DFT results

According to r²SCAN-D4/SMD//B3LYP-D4, the aqueous cleavage of the Si-O bond of Si(OH)-O at a corner of the cube Si8O12, whose other corners bear H (a cluster model of SiO2) by HF (3 further explicit waters, etchant at 1 mol/L, associative path) (remark: this method missed its lab check; the change with temperature is unreliable) has a log10(k_Eyring/s⁻¹) per bond at 80 °C with 1 mol/L etchant of 3.3.
According to PBEsol, monoclinic P21/c Hf₀.₅Zr₀.₅O₂ with 6.25% cation-site Ga doping and 1.56% of O sites vacant for charge compensation (Hf₁₅Zr₁₅Ga₂O₆₃ SQS supercell, one configuration, matched to the polar phase's (111) plane at +2% biaxial strain, own lowest-energy orientation) (remark: not checked against measurements) has a pseudocubic short-axis length of 4.943 angstrom, an intermediate pseudocubic lattice constant of 5.113 angstrom and a maximum pseudocubic lattice parameter of 5.285 angstrom.
At the transition-state theory on HSE06-D3(BJ)//r²SCAN+rVV10 with a CCSD(T) cluster correction level, the etch step (*Ge)2(*GeCl)GeCl + H2O(g) → (*Ge)2(*GeCl)Ge(OH) + HCl(g) (H2O replacing Cl) on Ge(100)-(2×1), with one Cl on each dimer atom (1.28 nm² cell) (remark: r2SCAN+rVV10 missed its lab check on barriers; the products lie above the transition state) shows a log10 of the reaction rate per free site in s⁻¹ from the gas phase at 1 Torr and 25 °C of -7.1, a log10 of the reaction rate per free site in s⁻¹ from the gas phase at 1 Torr and 250 °C of -3.3, a log10 of the reaction rate per free site in s⁻¹ from the gas phase at 1 Torr and 600 °C of -1.2, a log10 of the rate constant in s⁻¹ for reaction from the adsorbed state at 25 °C of -4.1, a log10 of the rate constant in s⁻¹ for reaction from the adsorbed state at 250 °C of 2.8 and a log10 of the rate constant in s⁻¹ for reaction from the adsorbed state at 600 °C of 6.4.
At the RPBE + dilute-defect thermodynamics level, tetragonal dizirconium silicide (space group I4/mcm) (Si excess of 0.2 at.%) (remark: the same calculation in r2SCAN missed its lab check on diffusion in compounds; a lower path may exist) shows a total effective activation energy (vacancy formation plus migration) for diffusion perpendicular to the c axis by Si vacancies at 300 °C of 9.11 eV, an Arrhenius activation energy of D⊥c for the Si antisite-vacancy pair at 300 °C, including defect formation and migration of 4.14 eV, an Arrhenius activation energy of D⊥c for the Zr antisite-vacancy pair at 300 °C, including defect formation and migration of 13.78 eV, an effective Ea of diffusion by the divacancy mechanism at 300 °C, basal plane, sum of formation and migration energies of 7.51 eV, an Ea,eff(Si_i, basal, 300 °C), formation + migration of 3.54 eV and an Ea,eff(Zr_i, basal, 300 °C), formation + migration of 7.05 eV.
According to ωB97X-D3(BJ), the gas-phase abstraction MoO2I2 + H → MoO2I + HI has a Hirshfeld atomic charge of molybdenum in product 1 of 0.79 e, a length of the newly formed H–I bond in the second product of 1.61 angstrom and a Mayer bond order between the newly bonded H and I atoms in the second product of 0.99.
According to r²SCAN+rVV10//rev-vdW-DF2, the reaction cyclo[CH(SiI3)CHCHCHCH]* → cyclo[CH(SiI2)CHCHCHCH]* + I* on Si-terminated NbSi2(10-12) (remark: the same calculation in rev-vdW-DF2 missed its lab check; the surface itself rearranges; the barrier may be too low, as DFT didn't follow the whole path) has an energy barrier for the surface reaction from the adsorbed initial state of 0.75 eV and a transition-state energy relative to the gas-phase reactant of -0.98 eV.
According to harmonic transition-state theory on rev-vdW-DF2, CH₃CHCHCH₂* → CH₂CHCHCH₂* + H* on Ir(211) (remark: this method missed its lab check on barriers) has a log₁₀ of the forward rate constant kf (s⁻¹) at 200 °C of 9.9, a log₁₀ of the forward rate constant kf (s⁻¹) at 300 °C of 10.4, a log₁₀ of the forward rate constant kf (s⁻¹) at 400 °C of 10.7 and a log10 of the site-normalized backward rate constant in s⁻¹ at unit coverages, 300 °C of 4.3.
According to RPBE on rescaled r²SCAN geometries, H trapped at a vacancy of Al in TiAlN2 (space group I41/amd) (H next to 1 N, one Ti atom moved from its own site to a site of Al) (remark: not checked against measurements; the lone vacancy reconstructs, with one Ti atom moved from its own site to a site of Al) has a binding energy Eb between the vacancy and the H interstitial (zero-point vibrations omitted, positive if binding is favourable) of 2.06 eV and a H–vacancy binding energy (relative to interstitial H, positive for attraction, with r2SCAN ZPE correction) of 2.04 eV.